## (1 1 0) tetragonal intermetallic Co2Pt surface [I4/mmm, #139], film thickness 3.7 Å
MEAM (force field) results
surface energy: 2.23 J/m²

## (1 0 0) tetragonal Zr2N2O surface [I4/mmm, #139], film thickness 6.0 Å
LDA results
remark: doubtful: it includes the strain energy of another functional's geometry
surface energy: 1.27 J/m²

## (10-10) trigonal iron silicide Fe5Si surface [P-3m1, #164], film thickness 6.8 Å
PBEsol results
surface energy: 3.02 J/m²

## (1 0 0) orthorhombic intermetallic Ti2Pd3 surface [Cmcm, #63], film thickness 7.0 Å
vdW-DF2 results
remark: doubtful: it includes the strain energy of another functional's geometry
surface energy: 1.06 J/m²